{"compound": "GaAlP₂", "space_group": "P3m1", "system": "under uniaxial strain of -3% in the [112̄0] direction", "method": "r2SCAN", "strain energy [meV atom⁻¹]": 8.675, "uniaxial stress σ (positive in tension) [GPa]": -4.594}
{"compound": "thortveitite-type indium digermanate", "space_group": "C2/m", "method": "PET-OMat-S (machine-learned potential)", "lowest zone-center optical phonon frequency (negative if imaginary) [cm^-1]": 22.37}
{"compound": "Cs₂LiBiBr₆", "space_group": "Fm3̄m", "system": "under uniaxial strain of +0.5% in the [111] direction", "method": "MACE-MPA-0 (machine-learned potential)", "V/N [Å^3/atom]": 36.8}
{"compound": "CrMoN₂", "space_group": "P3̄m1", "system": "ε_biax = -0.5% in the (101̄0) plane", "method": "PBE", "remark": "doubtful", "lattice constant c [Å]": 5.371, "D_calc [g cm⁻³]": 8.042, "average nearest-neighbour interatomic distance [Å]": 2.068, "shortest N–X distance (X in the first shell) [Å]": 2.037, "d_max from N to its first coordination shell [Å]": 2.164, "ε⊥ (normal to the (101̄0) plane) [%]": 0.339}
{"compound": "Zr₂AsN₂", "space_group": "I4/mmm", "system": "pressurized to 2 GPa", "method": "PET-OMat-S (machine-learned potential)", "remark": "without LO-TO splitting", "highest-frequency Γ mode without LO–TO splitting [cm^-1]": 697}
{"compound": "Ca3FeCu2Pb3", "space_group": "Imm2", "method": "PBE", "V/N [Å^3/atom]": 23.9}
{"compound": "HfTi₅N₆", "space_group": "P2/m", "system": "ε_biax = -2.4% in the (001) plane", "method": "PBEsol", "d_max from Hf to its first coordination shell [Å]": 2.161, "ε⊥ (normal to the (001) plane) [%]": 1.836}
{"compound": "TaVS5", "space_group": "I4mm", "method": "PBE", "DOS near EF (about ±0.2 eV) [states/eV per atom]": 0.605}